Computed values

We ran rev-vdW-DF2 on solid In2(C7H10F6NO2)2(Me)4 (C7H10F6NO2 has SMILES COCCNCC([O-])(C(F)(F)F)C(F)(F)F) (molecular crystal, space group P21/c, 2 formula units per primitive cell) and found that its shortest intermolecular In···F distance is 4.20 angstrom.